First-principles data

When molybdenum incorporated on the cobalt sublattice (Mo_Co) in cubic CoSi [No. 198] is calculated with PBEsol (remark: not checked against measurements), the formation energy relative to that of Mo's most stable site (extreme Co-rich limit, where a native defect costs no energy) is 1.93 eV, the formation energy relative to that of Mo's most stable site (extreme Si-rich limit, where a native defect costs no energy) is 0.00 eV and the formation energy relative to that of Mo's most stable site (chemical potentials midway between their two extremes) is 0.00 eV. We ran r2SCAN on Mo substituting for Co in an off-center position in cubic CoSi2 [No. 225] (remark: not checked against measurements) and found that its formation energy relative to that of Mo's most stable site (extreme Co-rich limit, where a native defect costs no energy) is 1.55 eV, its formation energy relative to that of Mo's most stable site (extreme Si-rich limit, where a native defect costs no energy) is 0.61 eV and its formation energy relative to that of Mo's most stable site (chemical potentials midway between their two extremes) is 1.08 eV. We ran r2SCAN on molybdenum incorporated on the nickel sublattice (Mo_Ni) in cubic NiAl [No. 221] (remark: not checked against measurements) and found that its formation energy relative to that of Mo's most stable site (extreme Ni-rich limit, where a native defect costs no energy) is 0.80 eV, its formation energy relative to that of Mo's most stable site (extreme Al-rich limit, where a native defect costs no energy) is 0.00 eV and its formation energy relative to that of Mo's most stable site (chemical potentials midway between their two extremes) is 0.00 eV.